formula  symmetry  method  bulk modulus B$_0$ [GPa]
CuTiTaO5  P21  r2SCAN  66
TiCoN  P4/nmm  r2SCAN  245
AlMn$_3$B  P6$_3$/mmc  r2SCAN  102
MnF4  I41md  r2SCAN+U  51
Al$_2$MnCr$_3$  P4mm  PBEsol  207
InAuO$_2$  R$\bar{3}$m  r2SCAN  140
Fe$_{10}$Mo$_2$Sm  Immm  r2SCAN  153
Ni$_4$Co$_2$Ge$_3$  Pnma  r2SCAN  183
GaMn$_2$Li  F$\bar{4}$3m  r2SCAN  66
Ti$_3$InS$_6$  P$\bar{3}$1m  r2SCAN  31
Ni$_5$Ca$_3$  P6$_3$/mmc  r2SCAN  83
Re$_2$Si$_3$  I4/mmm  r2SCAN  269
Li$_2$GeS$_3$  Cmc2$_1$  r2SCAN  37
VTaB$_2$C  P3m1  r2SCAN  308
ZnRe$_3$Zr$_2$  R$\bar{3}$m  r2SCAN  222
MgCu2-type Os$_2$Ce  -  r2SCAN  220
ferroelectric Sn$_2$P$_2$S$_6$  -  r2SCAN  15
CaMn8Fe15O32  P-1  r2SCAN+U  166
Bi$_3$RhCo$_2$  P6$_3$/mcm  r2SCAN+rVV10  94
NaCl-type LaO  -  r2SCAN  135
FeWBr3Cl3  Cc  r2SCAN+U+rVV10  17
Ti$_3$LaBa$_2$H$_3$O$_6$  P4/mmm  r2SCAN  129
SrSn2Bi2As4  P-3m1  PBEsol  46
TiMnN  P4/nmm  r2SCAN  149
Cr$_2$O$_7$P  P1  r2SCAN+U  34
TcMoTaHf$_3$Ba$_6$O$_{18}$  Pm  r2SCAN  171
Ge3Ir2Te3  R-3  r2SCAN+rVV10  110
Ga$_5$Cu$_3$Mn$_8$  P4/mmm  r2SCAN  102
NiTa$_2$C$_2$  I4/mmm  r2SCAN  281
Sn$_3$Co$_2$Fe  Cmmm  r2SCAN  118
AlMnV$_7$Hf$_3$  P3m1  r2SCAN  98
Ru$_2$Fe$_2$Li$_2$O$_9$  Pbcn  r2SCAN  165